Computed values

Formula, Case, Theory, Remark, Result
amorphous In-Ga-Zn oxide (In:Ga:Zn = 3:1:1), metal with a share of the trapped electrons at interstitial H (charge -1; with two electrons trapped on metals), r²SCAN ΔSCF, "not checked against measurements; a learned potential made the glass; without the cell's charged background, about 0.2 eV higher per unit of positive charge; most sites may ionize in a larger cell; some sites aren't minima in HSE06; some sites include a lasting rearrangement of the glass; most sites are probably less stable than at charge +1", "Zn 2p XPS binding-energy shift from the element's average in the defect-free film (mean over 8 Zn-occupied sites) -0.01 eV; ΔE_B(Zn 2p) relative to the Zn average in the defect-free film (minimum of 8 Zn sites) -0.34 eV; highest Zn 2p core-level shift among 8 Zn sites, relative to the mean Zn 2p binding energy of the defect-free film 0.27 eV"
amorphous oxide of In and Zn in the atomic ratio 1:5, "Zn atom (with a share of the trapped electrons; neighbours O at 1.95, 2.04 and 2.06 Å; nearest metal Zn at 2.46 Å; 1.81 Å from the defect) at an O vacancy (charge 0; the missing O was bonded to 4 Zn; nearest metals Zn at 1.7 Å, Zn at 1.7 Å, Zn at 1.8 Å, Zn at 2.4 Å and Zn at 3.2 Å)", r²SCAN ΔSCF, not checked against measurements; a learned potential made the glass, "Zn 2p chemical shift in binding energy, referenced to the average of all Zn sites in the defect-free film 0.34 eV"
amorphous oxide of Ga and Zn in the atomic ratio 1:2, "Zn atom (neighbours O at 1.79, 1.84 and 1.98 Å; nearest metal Zn at 2.79 Å; 2.36 Å from the defect) at an O vacancy (charge +2; the missing O was bonded to 4 Zn; nearest metals Zn at 2.4 Å, Zn at 2.5 Å, Zn at 2.7 Å, Zn at 2.8 Å and Zn at 3.2 Å)", r²SCAN ΔSCF, "not checked against measurements; a learned potential made the glass; without the cell's charged background, about 0.2 eV higher per unit of positive charge", "Zn 2p chemical shift in binding energy, referenced to the average of all Zn sites in the defect-free film 0.89 eV"
amorphous InGaZnO4 of low density (4.75 g/cm³), "Zn atom (neighbours O at 1.86, 1.93 and 1.96 Å; nearest metal In at 2.98 Å; 3.28 Å from the defect) at interstitial H (charge +1; as a hydroxyl; nearest metals Ga at 2.4 Å, Zn at 2.6 Å, In at 2.7 Å, Ga at 3.2 Å and Zn at 3.3 Å)", r²SCAN ΔSCF, "not checked against measurements; a learned potential made the glass; includes a lasting rearrangement of the glass; without the cell's charged background, about 0.2 eV higher per unit of positive charge", "Zn 2p chemical shift in binding energy, referenced to the average of all Zn sites in the defect-free film 0.56 eV"
amorphous In-Ga-Zn-O (In:Ga:Zn = 1:3:6), "Zn atom (with a share of the trapped electrons; neighbours O at 1.89, 2.04 and 2.14 Å; nearest metal Zn at 2.39 Å; 3.36 Å from the defect) at interstitial H (charge -1; as a hydroxyl; nearest metals Zn at 2.2 Å, Zn at 2.4 Å, Ga at 2.4 Å, Zn at 2.7 Å and Zn at 2.8 Å)", LAK ΔSCF on r²SCAN geometries, "not checked against measurements; a learned potential made the glass; metals trap two of the electrons, and in HSE06 such forms are almost never as stable as charge +1; includes a lasting rearrangement of the glass; without the cell's charged background, about 0.2 eV higher per unit of positive charge", "Zn 2p chemical shift in binding energy, referenced to the average of all Zn sites in the defect-free film -0.10 eV"
amorphous In-Zn oxide (In:Zn = 1:2), "Zn atom (with a share of the trapped electrons; neighbours O at 2.01, 2.03 and 2.06 Å; nearest metal Zn at 2.40 Å; 1.91 Å from the defect) at an O vacancy holding one H (charge -1; as H on metal; the missing O was bonded to 1 In and 3 Zn; nearest metals Zn at 1.9 Å, Zn at 2.1 Å, In at 2.3 Å, Zn at 2.4 Å and Zn at 2.8 Å)", HSE06 ΔSCF on r²SCAN geometries, "not checked against measurements; a learned potential made the glass; it may ionize in a larger cell; metals trap two of the electrons, and in HSE06 such forms are almost never as stable as charge +1; without the cell's charged background, about 0.2 eV higher per unit of positive charge", "Zn 2p chemical shift in binding energy, referenced to the average of all Zn sites in the defect-free film -0.53 eV"
amorphous oxide of In and Zn in the atomic ratio 1:3, "Zn atom (neighbours O at 1.95, 1.98, 1.99 and 2.07 Å; nearest metal Zn at 2.81 Å; 2.43 Å from the defect) at interstitial H (charge +1; as a hydroxyl; nearest metals Zn at 2.4 Å, Zn at 2.4 Å, Zn at 2.6 Å, In at 2.6 Å and In at 2.9 Å)", r²SCAN ΔSCF, "not checked against measurements; a learned potential made the glass; without the cell's charged background, about 0.2 eV higher per unit of positive charge", "Zn 2p chemical shift in binding energy, referenced to the average of all Zn sites in the defect-free film 0.03 eV"
amorphous oxide of In and Zn in the atomic ratio 2:1, "Zn atom (neighbours O at 1.99, 2.06, 2.08, 2.10 and 2.27 Å; nearest metal In at 2.82 Å), undefected host, quenched structure no. 4", LAK ΔSCF on r²SCAN geometries, not checked against measurements; a learned potential made the glass, "Zn 2p chemical shift in binding energy, referenced to the average of all Zn sites in the defect-free film -0.11 eV"